DFT results

monoclinic LaIrCo2 in C2/m, No. 12 | HSE06 hybrid DFT (remark: without LO-TO splitting) | highest zone-center phonon: 263 cm-1
orthorhombic Rb4AuI3 in Cmmm, No. 65 | MACE-MPA-0 (machine-learned potential) (remark: without LO-TO splitting) | highest zone-center phonon: 81 cm-1
B2AsP in P-4m2, 1 + 1 superlattice | BLYP | volume: 13 Å³/atom
fergusonite YNbO4 in C2/c | DFT (PBEsol) | lowest optical phonon at the zone centre (negative if imaginary): 134.1 cm⁻¹ | mean lattice thermal conductivity at 300 K: 5.078 W/(m K) | mean lattice thermal conductivity at 300 K with a single isotope of each element: 5.080 W/(m K)